| compound | system | functional | remark | result |
|---|---|---|---|---|
| F on O's site in amorphous In-Ga oxide (In:Ga = 1:5) | mean over sites, Fermi level at the conduction band minimum, against ½F2 and ½O2 | DD-PBE0 | a learned potential made the glass; not checked against measurements | defect formation energy E^f[X^q] for q = +1 0.37 eV |
| O₂ as a molecular interstitial in an amorphous oxide with cation composition In:Zn = 1:1 | site beside a cavity, triplet O₂ when q = 0, no metal–O bond at either end, n-type limit with E_F at the CBM, vs. O₂ gas | HSE06 (relaxed in HSE06) | a learned potential made the glass; not checked against measurements, and a related check on crystals missed; without dispersion; one site in one model | defect formation energy E^f[X^q] for q = 0 0.97 eV; defect formation energy E^f[X^q] for q = -1 1.00 eV; defect formation energy E^f[X^q] for q = -2 0.76 eV |
| (N₂)_i in a-InGaZnO₄ | relative to N₂ gas with E_F at the conduction band minimum, for a void-adjacent site whose q = 0 configuration is molecular N₂ with neither N metal-bound | r²SCAN | a learned potential made the glass; not checked against measurements; without dispersion; one site in one model | defect formation energy E^f[X^q] for q = 0 0.36 eV |
| H* on EtCp-precovered Ru(0001) (1.3 EtCp/nm²) | 1.59 nm² of surface per periodic cell | optB88-vdW//rev-vdW-DF2 | the same calculation in rev-vdW-DF2 missed its lab check on clean surfaces | formation energy referenced to gas-phase H₂ -0.50 eV |